Computed values

rhombohedral ordered Ga₀.₇₅Al₀.₂₅N (space group R3m)
functional: r2SCAN+D3(BJ)-ATM
lowest q = 0 optical phonon frequency ν_opt (minus sign if imaginary): 107.7 cm^-1
mean high-frequency relative permittivity: 5.104
isotropically averaged refractive index n(λ → ∞): 2.259
linear birefringence (e-ray index minus o-ray index): -0.005